| formula | space group | case | theory | remark | result |
|---|---|---|---|---|---|
| orthorhombic HfAu$_{4}$Ga | Cmmm | (100) surface, 9.8 Å film | DFT (r2SCAN) | - | surface formation energy 1.0 J/m^2 |
| Co8Si | I4/mmm | - | optPBE-vdW | - | magnetic moment per atom 1.2 Bohr magnetons per atom |
| rhombohedral Ta$_{4}$Cr$_{3}$C$_{7}$ | R3 | - | optB86b-vdW | - | density of states N(E) averaged over approximately E$_{F}$ ± 0.4 eV 0.479 states/eV per atom; spin polarisation of the electronic states near the Fermi level 29.77 %; maximum local spin moment 2.061 Bohr magnetons |
| AlPSiS | - | neutral S-on-P antisite (SP) in a sheet, 48-atom cell | HSE12s | doubtful: the cell's symmetry or starting geometry may have kept it from a lower structure | electron affinity (EA) 4.4 eV |
| Ca4Zn3In | I4/mmm | - | DFT-PBEsol | - | mean atomic volume 25 A^3/atom |
| orthorhombic TaNb$_{2}$Mo$_{3}$ | Pmma | - | DFT (r2SCAN) | - | mean atomic volume 17 A^3/atom |
| Hf6ZrCN6 | R3m | - | DFT (r2SCAN) | - | density of states N(E) averaged over approximately E$_{F}$ ± 0.4 eV 0.265 states/eV per atom |
| monoclinic FePd$_{2}$Ni$_{7}$ | P2/m | - | hybrid DFT (HSE06) | - | density of states N(E) averaged over approximately E$_{F}$ ± 0.4 eV 0.321 states/eV per atom; spin polarisation of the electronic states near the Fermi level -35.13 %; maximum local spin moment 3.421 Bohr magnetons |